Calculated properties

- Mg2Ir5AlB2 (P4/mbm, #127), (110) surface plane: r2SCAN (remark: on (110), next to Ir) r²SCAN co-adsorption energy of adjacent CO fragments -0.46 eV